Calculated properties

crystal  symmetry  case  method  remark  result
amorphous As2Se3  -  one H2O molecule, at one cell's lowest site, centred 1.5 Å from the nearest atom of the undisturbed glass, closest contact H to Se 2.37 Å  PBE0-D3(BJ) on r2SCAN+rVV10 geometries  not checked against measurements; a learned potential made the glass  incorporation energy relative to the isolated gas species (negative if bound) -0.55 eV
carbon interstitial close to the amorphous Al2O3/amorphous InGaZn4O7 interface  -  0.1 Å into the amorphous Al2O3 from interface 2, bonded to 2 O + 1 Zn at charge +3, bonded to 1 Ga + 1 O + 1 Zn at charge 0  r²SCAN  one site in one model; shallow levels aren't counted; includes a wider rearrangement of the stack; a charge that is stable in HSE06 wasn't tried in r2SCAN; the defect moves or rebonds away from this site  equilibrium charge state over the entire bandgap of amorphous InGaZn4O7 2 e
pristine (111) facet of bixbyite-phase Y2O3  -  etch step PF3(g) → F (on 3 Y) + PF2 (on 1 O and 1 Y) (PF3 breaking its P-F bond), in-plane cell area of 1.94 nm²  RPBE//r2SCAN+rVV10  not checked against measurements; the adsorbed state is a chemically bound adduct; the path starts from an adduct  pre-reaction adsorption energy (negative = favorable) -0.39 eV
the reaction W(CO)6(g) + 3 H2O2(g) → W(s) + 6 CO2(g) + 3 H2(g)  -  -  CCSD(T) with measured sublimation enthalpies  -  heat of reaction at 298 K (ΔH) -10.34 eV
a single Co adatom on Cu(100) under 3% of biaxial compression  -  -  transition-state theory on PBEsol with r2SCAN+rVV10's prefactor  not checked against measurements; the prefactor is assumed, and may be tenfold off  exchange rate per path with a surface atom at 25 °C 1.9e-07 s⁻¹; exchange rate per path with a surface atom at 100 °C 0.0014 s⁻¹; exchange rate per path with a surface atom at 250 °C 37 s⁻¹; exchange rate per path with a surface atom at 400 °C 10000 s⁻¹
a-Si3N4 (NH2 areal density = 4.3 nm⁻², NH areal density = 4.3 nm⁻²)  -  etch step (*N)2(*NH)Si(NH2) + HF(g) + NH3(g) → (*N)(*NH)SiF(NH2) + *NH + NH3(g) (HF breaking the Si-N back bond (to *N), with NH3 as the proton's relay), initial d(Si-N) = 1.71, 1.71, 1.81, 1.85 Å at the reacting Si, 1.81 Å bond broken, cell area 1.16 nm²  transition-state theory on r2SCAN+rVV10  this method missed its lab check on barriers; a lower path may exist; a proton is already shared or passed in the adsorbed state; its edge-sharing tetrahedra may be unusually reactive; one patch of a glass that a learned potential made; one site of one small amorphous model; the surface is metastable, as it has a lower form  log10 k (k in s⁻¹, reaction from the adsorbed state, 25 °C) -21.5; log10 k (k in s⁻¹, reaction from the adsorbed state, 250 °C) -6.4; log10 k (k in s⁻¹, reaction from the adsorbed state, 600 °C) 1.7
4H-silicon carbide  -  F–Al defect pair (F_C–Al_Si), 4H polytype, charge +1, spin 1/2, on the hexagonal site of Si and the quasi-cubic site of C, about Cs symmetry, nucleus: Si with 4 C at 1.88 to 1.92 Å, 2.91 Å from the atom with the most spin, mean of 2 alike  HSE06  this charge is never the stable one  net unpaired spin inside the atomic Voronoi polyhedron 0.010 electrons; spin-up minus spin-down s occupation in the atom's PAW sphere 0.002 electrons; N_p↑ − N_p↓ in the atom's PAW sphere 0.002 electrons; d-projected spin magnetization within the atom's PAW sphere 0.002 electrons
pristine iridium (111) substrate  -  C atom (bonded to N and 3 C) of intact adsorbed tBuNH2, surface concentration Γ = 0.98 nm⁻²  PBEsol ΔSCF on r2SCAN+rVV10 geometries  its lab check passed, but had no case like this  C 1s binding energy (referenced to the Fermi level, calibrated to one measured line) 286.13 eV
Hf at the symmetric [1-210] tilt grain boundary with (10-12) boundary plane in hcp Ru  -  one solute per 0.69 nm² of boundary area  PBEsol  only its sign in r2SCAN was checked against measurements  Rice-Wang change in work of separation per solute atom, solute at its most stable site on either fracture surface (negative if embrittling) -0.31 eV
Hf(NEtMe)4 adsorbed on Ge(100)-(2×1), with one OH and one H on each dimer, and every OH on the same side of the row  -  undissociated, 0.39 molecules/nm²  HSE06-D3//r2SCAN+rVV10  not checked against measurements; at best metastable, as a reacted form is lower in r2SCAN+rVV10  electronic adsorption energy ΔE_ads, exothermic negative -1.28 eV
missing O atom near the interface of a HfSiO4 film on Si(001)  -  0.9 Å into the amorphous HfSiO4 from interface 1, the upper (001) face of Si against HfSiO4, total charge 0, reaction: Si-Si + H2 → Si-H + H-Si  r2SCAN + transition-state theory with a kT/h prefactor  one path at one site in one model; not checked against measurements  common logarithm of the forward rate coefficient in s⁻¹, with zero-point correction, at 125 °C -4.8; common logarithm of the forward rate coefficient in s⁻¹, with zero-point correction, at 400 °C 2.7; log10 k_r (s⁻¹, ZPE-corrected, T = 125 °C) -11.0; log10 k_r (s⁻¹, ZPE-corrected, T = 400 °C) -1.0
corundum (alumina)  -  N–Mg defect pair (N_O–Mg_Al), charge +3, spin 1/2, about C1 symmetry, nucleus: O with 1 N at 1.34 Å and 2 Al at 1.90 to 2.10 Å, 1.34 Å from the atom with the most spin  r2SCAN on HSE06 geometries  -  ¹⁷O quadrupole coupling constant -12.5 MHz; net unpaired spin inside the atomic Voronoi polyhedron 0.160 electrons
a 4-atom Pd cluster on bare NiAl(110)  -  lowest form found, unreacted with the surface  RPBE  the same calculation in r2SCAN+rVV10 missed its lab check; a larger cell may hold a lower, longer shape  cluster binding energy per atom vs. separated adatoms on the surface (positive = bound) 0.09 eV; single-atom removal energy, referenced to an isolated adatom on the surface 0.18 eV; per-atom atomization energy of the supported cluster, to free atoms and the bare surface 3.28 eV; dissociation energy into adsorbed 2-atom and 2-atom clusters 0.16 eV
glassy GeSe2  -  one He atom  r2SCAN on r2SCAN+rVV10 geometries  not checked against measurements; a learned potential made the glass  activation energy for permeation, from the gas phase to the top of the easiest path through the glass (median of 5 cells) 0.32 eV; median diffusion activation energy E_D (5 cells, maximum along the most favourable pathway through the glass, measured from the most stable site) 0.31 eV
one Ag adatom on Si(111):F (one F on each surface Si)  -  -  transition-state theory on PBEsol with r2SCAN+rVV10's prefactor  the same calculation in r2SCAN+rVV10 missed its lab check on barriers; an idealized termination  adatom hop rate per path along the easy diffusion direction at 25 °C 1.3e+08 s⁻¹; adatom hop rate per path along the easy diffusion direction at 100 °C 8.4e+08 s⁻¹; adatom hop rate per path along the easy diffusion direction at 250 °C 7.2e+09 s⁻¹; adatom hop rate per path along the easy diffusion direction at 400 °C 2.4e+10 s⁻¹
one additional O atom incorporated in an amorphous Cu50Zr50 matrix  -  mean across supercells, quantum tunneling not included  PBEsol + harmonic transition-state theory on rescaled r2SCAN geometries and vibrations  not checked against measurements; a site's energy may be too low, if the glass itself settled; a most stable site has a host atom moved to another place, and a lower one may have been missed; for H in metallic glasses such barriers are mostly above the measured ones; a learned potential made the glass; may be off by several orders of magnitude  base-10 logarithm of the diffusivity in m²/s at 25 °C -39.0; base-10 logarithm of the diffusivity in m²/s at 100 °C -32.5; base-10 logarithm of the diffusivity in m²/s at 400 °C -21.0
In-Ga-O in the amorphous phase (In:Ga at. ratio 2:1)  -  O atom (neighbours In at 2.11 Å (which has 6 O), In at 2.13 Å (5 O), In at 2.23 Å (5 O), In at 2.25 Å (6 O)), non-defective cell, melt-quench realization 5  r²SCAN  not checked against measurements; a learned potential made the glass  initial-state O 1s core-level binding energy shift relative to the O average in the defect-free film 0.12 eV
GaSb (F-43m) with Mg on 1.56% of the Ga sites (2.7×10²⁰ cm⁻³)  -  periodic array of neutral dopants, at the undoped r2SCAN+rVV10 lattice, no spin-orbit coupling  LAK on r2SCAN geometries  not checked against measurements  band velocity at E_F normalised to the undoped value after correction for band folding by the dopant array 0.97; spectral weight retained by the unfolded band at E_F 96 %; relative Mg weight in the band's Fermi-surface states 0.3 %; band weight on replaced host atom (undoped, at FS) 0.4 %
HfO2/SiO2 on Si0.75Ge0.25(001) strained to Si  -  Si atom (bonded to 1 O at 1.66 Å, 2 Ge at 2.35 to 2.36 Å and 1 Si at 2.42 Å; bonded to the added O; 0.7 Å into the Si0.75Ge0.25 from the Si0.75Ge0.25/SiO2 interface at the channel's lower face) at a Si dangling bond (backed by two Ge and one Si) with added OH (charge 0; 0.3 Å into the amorphous SiO2 from the Si0.75Ge0.25/SiO2 interface at the channel's lower face) in a stack  PBEsol ΔSCF on HSE06 geometries  atoms' shifts narrowly missed their lab check; one small model of the interface; the alloy is an ordered stand-in; the frozen core made Si's shifts 12% too large in test molecules  Si 2p core-level shift relative to the mean binding energy inside defect-free Si0.75Ge0.25 0.71 eV; initial-state Si 2p CLS vs. the mean line of the defect-free Si0.75Ge0.25 interior 0.42 eV; Si 2p core-level shift due to final-state screening, measured from the interior average of the Si0.75Ge0.25 with the defect absent 0.29 eV
one Ca atom on free-standing monolayer h-BN with a four-atom hole (one N and its three neighbours) whose 6 rim atoms each carry one H  -  at the transition state for passing through  r2SCAN+rVV10  -  nearest-neighbor Ca–B distance 2.78 Å; E_def(sheet) 1.37 eV
monoclinic (P21/c) ZrO2 with Al on 6.25% of the cation sites, Si on 3.12% of the cation sites and compensating vacancies on 1.56% of the O sites  -  stress-free, one quasi-random Zr29Al2SiO63 cell  PBEsol  not checked against measurements; the polar phase is strongly distorted; the monoclinic phase is strongly distorted  energy difference from the polar Pca2_1 phase, E − E(Pca2_1) -32.5 meV per formula unit
Mo(PF3)6 adsorbate on tetragonal MoSi2(112) (Si termination) precovered with N(CH3)2 at 1.2 nm⁻²  -  A = 1.65 nm²  r2SCAN+rVV10//rev-vdW-DF2  the same calculation in rev-vdW-DF2 missed its lab check on clean surfaces  adsorbate binding energy (negative = attractive) -0.73 eV; ΔE_ads relative to the clean surface (positive = weaker adsorption) -0.09 eV
HfZrO4 (HZO)  No. 7  vacancy–W defect pair (v_O–W_Hf), polar orthorhombic phase, Hf and Zr in alternate (001) planes, charge +1, spin 1/2, on the O site with 2 Hf and 2 Zr at a mean 2.19 Å, about C1 symmetry, nucleus: Hf with 7 O at 2.04 to 2.24 Å, 3.5 Å from the atom with the most spin  r2SCAN on HSE06 geometries  -  net unpaired spin inside the atomic Voronoi polyhedron 0.003 electrons
hydroxylated wurtzite ZnO(0001), with 5.6 bridging OH per nm²  -  band of the O-H stretch of OH bonded to three Zn (3 modes per cell) at the reacting site before the step O-H* + HfCl4 → O-HfCl3* + HCl, 1.1 nm² cell  rev-vdW-DF2  the slab has an unscreened polarization field  d_avg of the bonds involved in the stretching mode 0.972 Å